Simulation summary

1. tetragonal ordered PtAl₀.₅Ga₀.₅Ge [P-4m2, tetragonal]: GGA-PBEsol (remark: doubtful) near-Fermi-level density of states (DOS, window half-width ≈ 0.4 eV) 0.349 states/eV per atom
2. TiAl3-type Pd₃In, -1% biaxial strain in the (110) plane: r²SCAN lowest zone-center optical phonon frequency (negative if imaginary) 134.7 1/cm
3. BeCd4Se5 [I-4], on the lattice of BeHg4Se5: HISS theoretical E_gap 2.27 eV
4. monoclinic Si [C2/m, monoclinic], +1% uniaxial strain along [100]: GGA-PBEsol lowest zone-center optical phonon frequency (negative if imaginary) 71.79 1/cm, average lattice thermal conductivity at room temperature 47.88 W m-1 K-1, isotopically pure lattice thermal conductivity κ_pure at room temperature, averaged over x, y and z 49.34 W m-1 K-1; vs experiment: unstrained Si (Fd-3m): thermal conductivity 149 W/(m K) (from heat flux at 100 K/cm gradient)
5. cubic InBi [F-43m, cubic]: r²SCAN near-Fermi-level density of states (DOS, window half-width ≈ 0.4 eV) 0.097 states/eV per atom, GH 16.52 GPa, Hill-averaged Young's modulus 43.01 GPa, elastic stiffness constant C11 50.76 GPa, elastic stiffness constant C12 28.95 GPa, elastic stiffness constant C44 21.82 GPa
6. Hf2ZrC [C2/m]: r²SCAN cell length a 5.664 angstrom, unit cell dimension b 9.781 angstrom, c 3.285 angstrom, theoretical density 10.31 g/cc, mean distance to the closest neighbouring atom 2.269 angstrom, mean bond length at the Zr site for 2-fold coordination 2.307 angstrom
7. monoclinic La₄N₂Te₃ [C2/c, monoclinic]: r2SCAN+SOC formation energy per atom -1.88 eV/atom
8. tetragonal YScInAl [P4mm, tetragonal]: GGA-PBEsol near-Fermi-level density of states (DOS, window half-width ≈ 0.2 eV) 0.499 states/eV per atom, mean Fermi speed 3.349 10⁵ m/s, GH 31.57 GPa, Hill-averaged Young's modulus 82.54 GPa, elastic stiffness constant C11 83.79 GPa, elastic stiffness constant C12 64.23 GPa